DFT results

* tetragonal La3Zn2Al (space group P4/mmm): r2SCAN volume per atom 26.9 Å³ per atom
* InAlSn2 (space group P4/mmm): LDA near-Fermi-level density of states (DOS, window half-width ≈ 0.2 eV) 0.445 states/eV per atom, ⟨vF⟩ 11.49 10⁵ m/s
* orthorhombic ZrV3Co2 (space group Fmm2): HSE06 incompressibility 195 GPa
* AlBP2 (space group P-4m2): PET-OMat-S (machine-learned potential) volume per atom 16.0 Å³ per atom
* trigonal Cu2Ag (space group P-3m1): MS-PBEl calculated energy gap 0.00 eV
* tetragonal ordered Sn0.75Si0.25S2 (space group P-4): PBEsol incompressibility 16 GPa
* tetragonal ScZr2MgN (space group P4/mmm), +1.6% biaxial strain parallel to (001): PET-OMat-S (machine-learned potential) frequency of the lowest Γ-point optical mode (negative values denote imaginary frequencies) 170.2 cm⁻¹
* Ca3Se2Te (space group P-3m1): TASK orientationally averaged effective hole mass (harmonic average) 0.506 m₀